Crystal; Case; Method; Nearest-neighbor C–Sb distance (4 Sb atoms) [Å]; Force constant k of the C–Sb stretch (4 nearest Sb atoms) [eV/Å²]
AlSb; substitutional C impurity at the Al site (CAl), in the q = -1 charge state; r2SCAN; 2.39; 3.4